Simulation summary

bare w-ZnO(10-10), C atom (bonded to 3 H and C) of intact adsorbed EtOH, coverage 0.75 per nm²
functional: PBEsol ΔSCF on r²SCAN+rVV10 geometries
remark: not checked against measurements
ΔBE C 1s (ref. C bonded to 3 H and C in gas-phase EtOH): -0.61 eV